{"compound": "Ni3 Pt1 Si4", "space_group": "P2_1/m", "system": "point defect Sn_Si (next to 6 Ni and 2 Si), 1/16 substitution", "method": "r²SCAN", "unit-cell parameter a [Å]": 5.271, "unit-cell parameter b [Å]": 3.432, "cell parameter along the c axis [Å]": 11.51, "doped-site bond distance d_avg, averaged over the 8 nearest neighbours [Å]": 2.600, "relative change in volume per atom [%]": 2.344}
{"compound": "PdIn", "space_group": "P213", "method": "r²SCAN", "unit-cell parameter a [Å]": 5.228, "density ρ [g cm⁻³]": 10.28, "average nearest-neighbor distance [Å]": 2.754, "closest atom–atom distance [Å]": 2.754}
{"compound": "Ag3 P1 Se4", "space_group": "Pmn2_1", "system": "point defect Au_Ag (site 1 of 2), dopant: Au, 8.33%", "method": "r²SCAN", "unit-cell parameter a [Å]": 7.930, "unit-cell parameter b [Å]": 7.350, "cell parameter along the c axis [Å]": 6.679, "doped-site bond distance d_avg, averaged over the 6 nearest neighbours [Å]": 2.814, "relative change in volume per atom [%]": -0.214}
{"compound": "Pt3 S8 V1", "space_group": "P-3m1", "system": "point defect Rh_Pt (site 1 of 2), 1/9 substitution", "method": "r2SCAN+D3(BJ)", "unit-cell parameter a [Å]": 3.508, "cell parameter along the c axis [Å]": 20.13, "doped-site bond distance d_avg, averaged over the 6 nearest neighbours [Å]": 2.356, "relative change in volume per atom [%]": -2.881}